[DFT-PBEsol] ZrTe2 in P2_1/m: Debye temperature from elastic constants = 201.9 K
[PBE0] CaCdAl8O14 in C2: Debye temperature from elastic constants = 562.0 K